DFT results

| compound | system | theory | remark | result |
|---|---|---|---|---|
| (-111)-oriented monoclinic ZrO<sub>2</sub> after surface hydroxylation (4.5 × 10¹⁴ OH/cm² in bridging sites) | surface Zr atom (bonded to 6 O, and to O of the adsorbate; 1.8 Å below the adsorbate-free surface's top heavy atom) beside the adsorbed product of the step O-Zr(C5H5)(NMe2)2* + O3 → O-Zr(C5H5)(NMe2)(NMeCH2-OOOH)* (earlier: ZrCp(NMe2)3 binds at O-H and loses NMe2 as HNMe2), 0.75 nm⁻² coverage | HSE06 ΔSCF on r2SCAN+rVV10 geometries | its lab check passed, but had no case like this; its calibration, in a metal, may not carry over; the product may have lower forms; less sure for a transition metal in a compound | Zr 3d5/2 core-level binding energy (CLBE, from the surface's pre-adsorption vacuum level, aligned to one measured peak) 186.39 eV |
| gas-phase ligand exchange Mo((CH3)3CN)2(N(CH3)2)2 + BH3 → MoH((CH3)3CN)2(N(CH3)2) + BH2N(CH3)2 | - | PBE0-D3(BJ)//ωB97X-D3(BJ) | not checked against measurements | ΔH<sub>rxn</sub> at 298 K -112.6 kJ mol⁻¹ |
| amorphous Si<sub>3</sub>N<sub>4</sub> with surface NH<sub>2</sub> (4.3 nm⁻²) and NH (4.3 nm⁻²) | band of the symmetric N-H stretch of hydrogen-bonded NH2 bonded to Si (one mode per cell) at the reacting site after the step N-H* + HfCl4 → N-HfCl3* + HCl, lateral cell size 1.2 nm² | r2SCAN+rVV10 | such values missed their lab check in r2SCAN+rVV10; one small patch, and a learned potential made the glass; the product may have lower forms; rough for a hydrogen-bonded group | fundamental frequency in the Morse oscillator model 3325 cm⁻¹ |
| ZB ZnS containing 16.7% cadmium (cation basis) | 0 GPa, Zn<sub>40</sub>Cd<sub>8</sub>S<sub>48</sub> quasirandom supercell, single configuration | r2SCAN+rVV10 | not checked against measurements | relative energy with respect to the wurtzite phase -4.3 meV per formula unit |